Simulation summary

1. CoIrPt2Si2 (P-4m2): HSE12 (remark: doubtful: it includes the strain energy of another functional's geometry) energy relative to the composition-weighted average of CoPtSi and IrPtSi in their P4/nmm forms -15.19 meV per atom
2. Co3IrPt4Si4 (I-42m): HSE06 (remark: doubtful: it includes the strain energy of another functional's geometry) energy relative to the composition-weighted average of CoPtSi and IrPtSi in their P4/nmm forms 2.369 meV per atom